Computed values

Q: What does CCSD(T)//ωB97X-D3(BJ) give for the gas-phase reaction between MoOCl3 and SiCl2 yielding the insertion product MoO(SiCl3)Cl2 (remark: the same calculation in ωB97M-V missed its lab check on transition metals' reaction enthalpies)?
A: The reaction enthalpy at 298 K is -176.7 kJ/mol.

Task: estimate the ωB97M-V//ωB97X-D3(BJ) result for the gas-phase ion-pair formation e⁻ + SiCpMe2 → SiCpMe⁺ + CH3⁻ + e⁻ (remark: not checked against measurements).
Answer: thermochemical threshold energy at 0 K 9.08 eV

Task: estimate the r2SCAN+rVV10 result for the N(Se) defect in γ-indium(II) selenide (lattice site of multiplicity 3 and Wyckoff letter a, bonded to 3 In, bond lengths averaging 2.65 Å).
Answer: unpaired electrons (charge 0) 1, unpaired electrons (charge -1) 0.0 and local moment on the N atom (charge 0, in its PAW sphere) 0.29 μB

Q: What does DFT-HSE06 give for H_i in a-In-Ga-O (In:Ga = 3:1) (E_F at CBM, ½H2 as reference state, 180-atom structure no. 7) (remark: a learned potential made the glass; the activation energy is too high, to judge by measurements)?
A: The lowest formation energy plus long-range migration barrier (charge +1) is -0.01 eV.

Q: What does transition-state theory on HSE06-D3(BJ)//r2SCAN+rVV10 give for the reaction Ru(EtCp)2 → C14H17Ru* + H* (by C-H scission, and then H2O leaves to the gas; Ru(EtCp)2 = bis(ethylcyclopentadienyl)ruthenium) at a full inhibitor layer of acetic acid (bound by AcOH + OH* → C2H3O2* + H2O; 5.6 per nm²), less one molecule per cell, on Cu2O(100) with 5.6 bridging OH per nm² (a model of copper's native oxide) (1.43 nm² cell, gas at 10 Pa) (remark: not checked against measurements; with estimated vibrations)?
A: The Arrhenius activation energy of the reaction from the adsorbed state (250 °C) is 2.06 eV, the log10 of the rate constant of the reaction from the adsorbed state in s⁻¹ (250 °C) is -7.0, the log10 of the reverse rate constant in s⁻¹ (250 °C) is 5.2, the Arrhenius activation energy of desorption of the gaseous product (250 °C) is 0.85 eV, the log10 of the rate constant of desorption of the gaseous product in s⁻¹ (250 °C) is 8.3 and the log10 of the reaction probability per collision (250 °C) is -18.7.

Task: estimate the ωB97X-D3(BJ) result for gaseous TiCl3I (name: trichloroiodotitanium).
Answer: zero-point energy 0.146 eV, lowest harmonic wavenumber 94 cm-1 and highest harmonic wavenumber 520 cm-1

Q: What does RPBE//rev-vdW-DF2 give for Al(N(CH3)2)2F* on IrAl(110) with mixed Al/Ir termination (remark: the same calculation in rev-vdW-DF2 missed its lab check)?
A: The adsorption energy (negative if bound) is -1.42 eV and the formation energy (against Al(s), CH4(g), NH3(g), HF(g) and H2(g)) is 1.56 eV.

Task: estimate the r2SCAN-D4//ωB97X-D3(BJ) result for the electron-induced loss of a singly charged fluorine cation from gas-phase GeF2 leaving neutral GeF and 2 free electrons (remark: not checked against measurements).
Answer: thermochemical threshold energy at 0 K 23.17 eV

Q: What does r2SCAN with semicore states give for an O atom (bonded to 2 In and 1 Zn at 1.91 to 2.16 Å) in amorphous InGaZnO4 (cooled at 270 K/ps) (defect-free, quenched sample 5) (remark: such values missed their lab check; a learned potential made the glass)?
A: The quadrupole coupling C_Q of ¹⁷O is 2.20 MHz.

Task: estimate the r2SCAN+rVV10 result for paired Mg_Al and O_N substituents at the 180° DW on (11-20) in wz-AlN (armchair inversion domain boundary, charge state 0, defect pair at (0.333, 0.667, 0) and (0.333, 0.667, -0.5) in the nonpolar parent cell, wall area 107 Å² per pair, wall kept planar during motion) (remark: not checked against measurements).
Answer: barrier for the wall to step through the defect (easier direction) 1.621 eV, barrier for the wall to step through the defect (harder direction) 1.910 eV, highest overall climb for the wall to pass the defect (easier direction) 2.122 eV, highest overall climb for the wall to pass the defect (harder direction) 2.629 eV and barrier for the same area of wall without the defect 2.042 eV

Task: estimate the HSE06 ΔSCF on r2SCAN geometries result for Ag on Zn's site next to S on O's site in wurtzite ZnO [P63mc] (charge -1, atom: S with 3 Zn at 2.22 to 2.23 Å and 1 Ag at 2.45 Å, part of the defect) (remark: such values missed their lab check, which had only other elements).
Answer: core-level S 2p binding-energy shift (relative to S on O's site at charge 0) -0.71 eV

Q: What does r2SCAN+rVV10 give for an O atom (bonded to C, and to Al of the surface) of intact adsorbed HCOOH on amorphous Al2O3 with 7.2 F atoms/nm² (θ = 0.90 nm⁻²) (remark: one small patch, and a learned potential made the glass; the surface is metastable, as it has a lower form)?
A: The bond length O-C is 1.23 Å, the bond length O-Al (to the surface) is 1.89 Å and the height above the adsorbate-free surface's top heavy atom is 0.1 Å.

Q: What does r2SCAN+rVV10 give for SiI4/Ge(100)-p(2×2), clean surface with buckled dimers (0.78 intact molecules per nm²) (remark: partly dissociated, with a bond stretched by over 18%; at best metastable, as a reacted form is lower in r2SCAN+rVV10)?
A: The deformation energy of the surface is 0.82 eV, the deformation energy of the adsorbate is 3.87 eV, the interaction energy of the deformed adsorbate and surface is -6.41 eV, the nonlocal dispersion term of the adsorption energy is -0.60 eV, the zero-point energy change on adsorption is -0.02 eV and the highest harmonic wavenumber of the adsorbate is 322 cm-1.

Task: estimate the DFT-r2SCAN result for the tetragonal polymorph of HfO2 (P42/nmc) (lattice-matched to the polar phase's (111) plane under -3% biaxial strain, in its own preferred orientation by energy) (remark: the same calculation in r2SCAN+rVV10 missed its lab check; the tetragonal cell is distorted, and is tetragonal only on average).
Answer: mean static permittivity (at fixed strain) 20.4, static permittivity normal to the film (at fixed strain, with its fourfold axis at about 55° to the film's normal) 11.3, lowest principal static permittivity (at fixed strain) 11.1, middle principal static permittivity (at fixed strain) 16.2 and highest principal static permittivity (at fixed strain) 33.7

Q: What does r2SCAN+rVV10 give for single Al atom on freestanding 1H-MoSe2 monolayer with two adjacent Se column vacancies (four Se atoms missing) (transition state for permeation through the layer)?
A: The distance from the sheet's mid-plane is 1.31 Å, the Bader charge of Al is 1.47 e, the Hirshfeld moment of Al is 0.09 μB, the net spin moment is 1 μB, the shortest Al-Se distance is 2.38 Å and the shortest Al-Mo distance is 2.48 Å.

Q: What does r2SCAN+rVV10 give for an O atom (bonded to H and C, and to Rh of the surface; donating an H bond to O) of intact adsorbed acetylacetone (enol) on clean Rh(111) surface (θ = 1.01 nm⁻²)?
A: The bond length O-H is 1.01 Å, the bond length O-C is 1.40 Å, the bond length O-Rh (to the surface) is 2.33 Å, the hydrogen-bond length from H to its acceptor (donated to O) is 1.62 Å and the height above the adsorbate-free surface's top heavy atom is 2.3 Å.